## wurtzite GaN with Ca on 16.7% of the cation sites and Zr on 16.7% of the cation sites, stress-free, one quasi-random Ga32Ca8Zr8N48 cell
r2SCAN meta-GGA results
remark: not checked against measurements
electromechanical coupling kt²: 6.3 %

## wurtzite Ga0.75Sc0.25N with In on 16.7% of the cation sites, stress-free, one quasi-random Ga28Sc12In8N48 cell
r2SCAN+rVV10 results
remark: not checked against measurements
electromechanical coupling kt²: 7.5 %

## wurtzite AlN with Dy on 33.3% of the cation sites, stress-free, one quasi-random Al32Dy16N48 cell
HSE06 hybrid DFT results
remark: the same calculation in r2SCAN+rVV10 missed its lab check
electromechanical coupling kt²: 12.3 %

## wz-AlN:In,Gd with 4.17% In and 4.17% Gd as percentages of all cation sites, stress-free, one quasi-random Al44In2Gd2N48 cell
DFT-LDA results
remark: the same calculation in r2SCAN+rVV10 missed its lab check
electromechanical coupling kt²: 8.1 %